Simulation summary

[WC] V7Ni (I4/mmm): computed bandgap = 0.00 eV
[DFT-r2SCAN] V4Pd5Pt3 (C2): lattice parameter along the a axis = 9.014 angstrom, b lattice parameter = 8.328 angstrom, lattice constant c = 4.651 angstrom, calculated density = 12.82 g/cm³, average nearest-neighbor distance ⟨dNN⟩ = 2.661 angstrom, ∠(a, c) of the conventional cell = 101.3 deg
[DFT-PBEsol] SrMg3PbN4 (Cm) (remark: doubtful): hole effective mass mh* harmonically averaged over directions = 1.091 m_0
[DFT-r2SCAN] Ag1 Al1 Pb1 Te4 (I4̄, #82): enthalpy of formation = -0.27 eV per atom
[DFT-PBEsol] Ge1 Li2 Se4 Sn1 (Cm, #8): enthalpy of formation = -0.68 eV per atom
[DFT-HSE06] Y2Co6Al3B (P-6m2) (remark: doubtful): DOS spin polarization near EF = 45.98 %, largest local magnetic moment (spin contribution) = 1.790 μ_B
[DFT-r2SCAN] Al6 As1 N2 P3 (P3m1, #156), ε_biax = +2% in the (0001) plane: lattice strain Δd/d0 of the (0001) planes = -1.161 %
[MACE-MPA-0+D3(BJ) (machine-learned potential)] BaLuAgS3 (Cmcm), +1% biaxial strain in the (001) plane, other dimensions held: strain energy per atom = 1.923 meV atom⁻¹, average in-plane normal stress (+ tensile, − compressive) = 1.309 GPa
[DFT-PBEsol] Co2 Pd1 Si2 (P3m1, #156): enthalpy of formation = -0.19 eV per atom
[DFT-PBEsol] Hg2 Mg3 S4 Se1 (R3m, #160): hole effective mass mh* harmonically averaged over directions = 0.248 m_0
[DFT-r2SCAN] Au5 Ba2 Bi1 Sb2 (P4̄m2, #115): enthalpy of formation = -0.49 eV per atom
[SevenNet-0 (machine-learned potential)] Pr2 Si1 Zn1 (P4/mmm, #123): elastic constant C44 = 23.08 GPa, Hill-averaged Poisson ratio = 0.362, longitudinal sound speed in the polycrystalline material = 3.454 km/s, transverse wave speed cT in a polycrystalline solid = 1.605 km/s, Debye temperature derived from elastic moduli = 184.1 K
[DFT-PBEsol] Fe2 Mn1 Ni5 (I4/mmm, #139), ε_biax = -1% in the (001) plane: lattice strain Δd/d0 of the (001) planes = 1.034 %
[DFT-r2SCAN] orthorhombic Cu₂ZnSiS₄, uniaxial strain ∥ [010]: +4.5%, transverse dimensions constant: hole effective mass mh* harmonically averaged over directions = 0.908 m_0, strain energy per atom = 13.88 meV atom⁻¹, stress along the uniaxial loading direction (positive for tension) = 5.486 GPa
[N12] Cu1 F6 Li1 Na1 (P3̄1c, #163) (remark: doubtful: it includes the strain energy of another functional's geometry): enthalpy of formation = -1.90 eV per atom
[optPBE-vdW] Hf1 Te1 (P4/nmm, #129), (001)-plane biaxial strain: +3.6%, cell clamped out of plane: density of electronic states g(E) within roughly 0.2 eV on either side of the Fermi level = 0.739 states/eV per atom, strain energy per atom = 40.87 meV atom⁻¹, average in-plane normal stress (+ tensile, − compressive) = 6.567 GPa